Computed values

We ran HSE06 hybrid DFT on MgZnPtO4 (space group Imma) and found that its volume is 11.0 Å³/atom.

When KSe2 (space group Fmmm, no. 69) is calculated with r2SCAN+rVV10, the volume is 30.4 Å³/atom.

When Nb2Mn2FeSi (space group Cmcm, no. 63) is calculated with r2SCAN meta-GGA, the volume is 13.6 Å³/atom.

We ran r2SCAN+rVV10 on Li2TeO4 (space group Pbcn, no. 60) and found that its electrons' distance to the next band at their edge is 0.89 eV, its holes' least distance to the next band, among the states near their edge is 0.05 eV, its hole mass in the lightest direction is 1.54 mₑ, its hole mass in the heaviest direction is 10.75 mₑ, its distance from the holes' edge to the other spin's is 0.00 eV and its holes' distance to the next band at their edge is 0.38 eV.